Within r2SCAN+rVV10 on r2SCAN geometries, cleavage along a (100) plane doped with Ti at Cu sites in cubic copper (Fm3̄m, cubic) (3.92 Ti per nm² or 1 per 4 primitive cells of the plane, neutral cell, cut between atomic planes 1.79 Å apart) (remark: not checked against measurements) is found to have a change in work of separation per Ti solute atom vs. the undoped crystal, without surface relaxation of 0.29 eV, a maximum traction under rigid separation (estimated at the r2SCAN peak-traction opening) of 25.4 GPa and a peak traction change Δσ_max/σ_max,0 relative to the pure crystal (estimated at the r²SCAN peak opening) of 0.6 %.